DFT results

At the MACE-MPA-0+D3(BJ) (machine-learned potential) level, Al_Pd in Cu3Au-type Pd₃Sn (1 in 24) shows an energy of substitution of -0.5 eV.
At the r²SCAN+rVV10 level, AgCrO3F (C2/m) shows a heat of formation of -1.6 eV per atom.